Computed values

Task: estimate the r²SCAN on r²SCAN+rVV10 geometries result for reacted HNEtMe (turned into C3H10N (with H from the slab, with no bond to the surface)) on low-cristobalite SiO<sub>2</sub> (101) facet terminated by single silanols at 4.9/nm² (coverage = 0.61/nm2) (remark: other products may be lower).
Answer: adsorbate-induced vacuum level shift relative to the adsorbate-free surface -0.74 eV

Q: What does r²SCAN on r²SCAN+rVV10 geometries give for the adsorbed product of the step O-H* + HfCl4 → O-HfCl3* + HCl on hydroxylated α-Al<sub>2</sub>O<sub>3</sub>(1-102) surface with 4.1 terminal and 4.1 bridging OH groups per nm² (coverage = 0.82/nm2) (remark: the product may have lower forms)?
A: The adsorbate-induced vacuum level shift relative to the adsorbate-free surface is 0.60 eV.

Task: estimate the r²SCAN on r²SCAN+rVV10 geometries result for intact adsorbed AlCl3 on silicon (100) surface in the 2×1 reconstruction with one chlorine atom bonded to each dimer atom (coverage = 0.85/nm2).
Answer: adsorbate-induced vacuum level shift relative to the adsorbate-free surface 0.72 eV

Q: What does r²SCAN on r²SCAN+rVV10 geometries give for intact adsorbed AlMe3 on bare a-InGaZnO<sub>4</sub> (coverage = 0.86/nm2) (remark: one small patch, and a learned potential made the glass; at best metastable, as a reacted form is lower)?
A: The adsorbate-induced vacuum level shift relative to the adsorbate-free surface is -0.40 eV.